DFT results

Formula, Space group, Case, Functional, "T_c (anisotropic Eliashberg, r2SCAN, any SOC correction included) [K]"
tetragonal Ga₅CoNd, P4/mmm, -, anisotropic Eliashberg theory in r²SCAN, 0.0
L12 In₃Y, -, -, anisotropic Eliashberg theory in r²SCAN, 1.0
orthorhombic Mo₂C, Pbcn, -, anisotropic Eliashberg theory in r²SCAN, 6.5
Ti4GaAl5, P4/m, spin-orbit: if heavy, anisotropic Eliashberg theory in r²SCAN, 0.0
monoclinic Nb₅ZrC₄, C2/m, -, anisotropic Eliashberg theory in r²SCAN, 1.0
Ru2VGa, Fm-3m, -, anisotropic Eliashberg theory in r²SCAN, 0.0
rhombohedral Pd₃Se₈, R3̄, -, anisotropic Eliashberg theory in r²SCAN, 2.0
Ti3SiN2, P63/mmc, -, anisotropic Eliashberg theory in r²SCAN, 3.6
rhombohedral Zr₃ON, R3̄, -, anisotropic Eliashberg theory in r²SCAN, 5.7
C54-TiSi₂, -, spin-orbit: if heavy, anisotropic Eliashberg theory in r²SCAN, 0.0
Ti3SiO, Cmcm, -, anisotropic Eliashberg theory in r²SCAN, 0.0
hexagonal BaNa₃Ge₃, P6₃/m, -, anisotropic Eliashberg theory in r²SCAN, 1.7
rhombohedral InMg₁₆Sr₂, R3m, -, anisotropic Eliashberg theory in r²SCAN, 0.0
trigonal Cu₂ScP₂, P3̄m1, -, anisotropic Eliashberg theory in r²SCAN, 0.0
cubic Cu₃Ni, Pm3̄m, -, anisotropic Eliashberg theory in r²SCAN, 0.0
Sc5SiSe5, C2/m, -, anisotropic Eliashberg theory in r²SCAN, 0.0